Simulation summary

At the DFT-HSE06 level, a Cl dopant on a C site next to an As dopant on a Si site in 4H-silicon carbide [P6$_3$mc, no. 186] (4H polytype, charge +1, spin 1/2, on the hexagonal site of C and the hexagonal site of Si, about Cs symmetry, nucleus: Cl with 3 Si at 2.20 to 2.45 Å, part of the defect, 2.45 Å from the atom with the most spin) (remark: the isotropic part lacks core polarization; in a test radical the isotropic part was over 25% off the all-electron value) shows a ³⁵Cl isotropic hyperfine coupling constant of 71.7 MHz and a ³⁵Cl dipolar hyperfine constant T (A∥ = a$_{iso}$ + 2T) of 2.15 MHz.